Calculated properties

| Crystal | Space group | Functional | Result |
|---|---|---|---|
| Na2GeS3 | P2_1/c, No. 14 | r2SCAN | distance to the next valence band 0.05 eV |
| Ti2Pt4Zn3 | C2/m, No. 12 | r2SCAN | interband ε2 (3 eV) 19; interband ε2 (5 eV) 9.5 |
| Tl3HgSe2 | C2/m, No. 12 | r2SCAN+rVV10 | nearest neighbours (Hg–Se) 2.92 Å; nearest neighbours (Tl–Se) 2.95 Å |
| Ba3Pt2Bi4 | C2/m, No. 12 | r2SCAN+rVV10 | mean interband ε2 from 800 to 2500 nm 17 |